Formula & Symmetry & Case & Functional & Remark & Enthalpy of formation [eV/atom] \\
\hline
LaPt3Al2 & Cmcm, #63 & - & r2SCAN+SOC & doubtful: it includes the strain energy of another functional's geometry & -1.13 \\
Nb4Al2CN & P-3m1, #164 & - & r2SCAN & - & -0.73 \\
LaPd3RhHg & R3m, #160 & - & r2SCAN & - & -0.57 \\
Mg2Cd4S4TeSe & Cm, #8 & - & r2SCAN & - & -0.97 \\
Na2AgPO4 & I-42m, #121 & - & BLYP & doubtful: it includes the strain energy of another functional's geometry & -1.84 \\
VMo3 & Fm-3m & - & r2SCAN+SOC & - & -0.11 \\
Ti2VPd8 & C2/m, #12 & - & SevenNet-0 (machine-learned potential) & doubtful: it relaxed to a cell whose proportions differ from the given one's by over 8% & -0.51 \\
kagome-staircase nickel orthovanadate & - & - & r2SCAN & - & -1.97 \\
LuNiGa2 & Cmcm, #63 & - & PBEsol & - & -0.68 \\
Ba2Mg2ScBi4 & C2/m, #12 & - & r2SCAN & - & -0.84 \\
As3Se4 & R-3m, #166 & free-standing 2D crystal, 1 layer & HSE06+D3(BJ) & doubtful: it includes the strain energy of another functional's geometry & 0.09 \\
Zr3MnIn6 & Pm & - & PBEsol & - & -0.21 \\
TiHf2PtSe8 & P2/m & - & rev-vdW-DF2 & - & -1.00 \\
HfMoN2 & P-6m2, #187 & - & PBEsol & - & -1.02 \\
CuPd5AuSn & Amm2, #38 & - & PBEsol & - & -0.29 \\
Na2CdBr2Cl2 & Cmmm, #65 & - & PET-OMAD-S (machine-learned potential) & - & -1.46 \\
Hf4Zr4C4N & C2/m, #12 & - & BEEF-vdW & doubtful: it includes the strain energy of another functional's geometry & -0.92 \\
Ta4Re3Ir & Pmmm, #47 & - & r2SCAN & - & -0.47 \\
La2Pt2In & P4/mbm, #127 & - & HSE06 & doubtful: it includes the strain energy of another functional's geometry & -1.20 \\
Na2PbI4 & Cmmm, #65 & - & PBEsol & - & -1.17 \\
ZrSiP2 & Pm, #6 & - & r2SCAN-L & doubtful: it includes the strain energy of another functional's geometry & -0.79 \\
Nb10Mo & C2/m, #12 & - & HSE06 & doubtful: it includes the strain energy of another functional's geometry & -0.02 \\
Ti2Te & I4/mmm, #139 & - & PBEsol & - & -0.49 \\
Ta3NbS10 & P1 & - & r2SCAN & - & -0.91 \\